Calculated properties

| Formula | Space group | System | Theory | Result |
|---|---|---|---|---|
| perovskite-type LaRh3B | - | at 4 GPa | r²SCAN | density of electronic states g(E) within roughly 0.2 eV on either side of the Fermi level 0.672 states/eV per atom; G_H 71.53 GPa; Hill-averaged Young's modulus 191.2 GPa; c11 335.7 GPa; c12 125.3 GPa; c44 55.00 GPa |
| hexagonal YNbN2S | #187 | uniaxial strain ε = +1% along [0001] | PBEsol | lattice parameter a 3.632 angstrom; c lattice constant 12.78 angstrom; mass density 5.503 g/cc; avg. NN distance r_NN 2.188 angstrom; shortest S nearest-neighbour distance 2.785 angstrom; maximum first-shell bond length around sulfur 2.903 angstrom |